First-principles data

With r²SCAN+rVV10//rev-vdW-DF2, we obtain for the bond-breaking step CH₃OH* → CH₃O* + H* on fluorine-precovered rhodium (111), 11.9 F nm⁻² (1.01 nm² cell) (remark: the same calculation in rev-vdW-DF2 missed its lab check on clean surfaces' barriers; the slab's lower magnetic state isn't used) a transition-state energy relative to the adsorbed reactant of 2.22 eV, an activation energy of the reverse reaction from the separately adsorbed products of 0.76 eV, a transition-state level on the energy profile, with the gas-phase reactant as zero of 0.59 eV and a TS energy shift, covered minus clean surface, gas-referenced of 0.56 eV. Calculations on the reaction Ru(CH3)Cp(CO)2* → Ru(cyclo[CCHCHCHCH])(CH3)(CO)2* + H* on Ru(0001) precovered with 7.5 CO per nm² (1.59 nm² cell) with RPBE//rev-vdW-DF2 (remark: the reactant is unbound in this method, so this means little) yield a transition-state energy relative to the adsorbed reactant of 0.91 eV.